At the r²SCAN level, Sc$_{2}$Si$_{2}$O$_{7}$ (#14) shows a density ρ of 3.34 g/cm3, a decomposition energy (negative if stable) of 64 meV/atom and a cohesive energy of the solid of 6.77 eV/atom. Experiment gives Sc2Si2O7 (thortveitite, C2/m) a density of 3.3 g/cm³.
According to r2SCAN+rVV10, InTe$_{2}$Se (#11) has a density ρ of 6.27 g/cm3, a decomposition energy (negative if stable) of 85 meV/atom, a cohesive energy of the solid of 2.88 eV/atom and an electronic DOS g(E$_{F}$) of 0.18 per eV per atom.
According to r²SCAN, Nd$_{2}$InTe (#63) has a density ρ of 6.99 g/cm3, a decomposition energy (negative if stable) of -13 meV/atom and an electronic DOS g(E$_{F}$) of 0.50 per eV per atom.
At the r²SCAN level, Nd$_{5}$Ir$_{3}$ (#140) shows a density ρ of 10.74 g/cm3, a decomposition energy (negative if stable) of 92 meV/atom and an electronic DOS g(E$_{F}$) of 0.80 per eV per atom.
At the r²SCAN level, CaZn$_{2}$F$_{6}$ (#162) shows a density ρ of 4.06 g/cm3, a decomposition energy (negative if stable) of 17 meV/atom and a cohesive energy of the solid of 4.27 eV/atom.
According to r²SCAN, ordered Mg$_{0.8}$Zn$_{0.2}$Se (#4) has a density ρ of 3.62 g/cm3, a decomposition energy (negative if stable) of 8 meV/atom and a cohesive energy of the solid of 3.44 eV/atom.
At the r2SCAN+rVV10 level, La$_{3}$N$_{2}$ (#12) shows a density ρ of 6.62 g/cm3, a decomposition energy (negative if stable) of 36 meV/atom, a cohesive energy of the solid of 5.71 eV/atom and an electronic DOS g(E$_{F}$) of 0.54 per eV per atom.
At the r²SCAN level, CaZn2N2 (P-3m1) shows a density ρ of 5.39 g/cm3, a decomposition energy (negative if stable) of -95 meV/atom and a cohesive energy of the solid of 3.47 eV/atom.